Simulation summary

crystal, space group, functional, transverse speed of sound in a polycrystal [km/s], elastic Debye temperature [K]
Ga5AlN3As3, "Pm, #6", GGA-PBEsol, 3.065, 402.0
Ba4ICl7, "Pm, #6", LDA, 1.834, 201.2
BaSrCd4P4, C2/m, PET-MAD-S 1.6 (machine-learned potential), 2.489, 281.7
Si6Sn3GeC2, "P3, #143", PET-MAD-S 1.6 (machine-learned potential), 3.636, 448.2
Sr3Zn6As2PSb3, "P31m, #157", PET-OMAD-S (machine-learned potential), 1.932, 224.4
Ta4AsP3, C2, PET-OMAD-S (machine-learned potential), 2.990, 394.6
Al5P3As2, R3m, GGA-PBEsol, 3.839, 458.2
HfSc3N4, Pm-3m, GGA-PBEsol, 5.169, 759.8
Lu3Pt3InSn2, "Amm2, #38", PET-OMAD-S (machine-learned potential), 1.822, 222.7
Na3LiBrCl3, "R3m, #160", GGA-PBE, 1.461, 160.0
Cd3HgZn4Se8, R3m, GGA-PBE, 1.859, 207.7
CsKAgSbCl6, "F-43m, #216", revPBE+D3(BJ), 1.774, 189.2
Mn3CoB4, Pm, SevenNet-0 (machine-learned potential), 3.300, 549.0
Cd2Sn2AsP3, "C2, #5", GGA-PBE, 2.359, 261.3
Ti2MoWSi8, C222, PET-OMAD-S (machine-learned potential), 4.398, 608.0
In4PN3, "P-43m, #215", PET-MAD-S 1.6 (machine-learned potential), 2.633, 336.8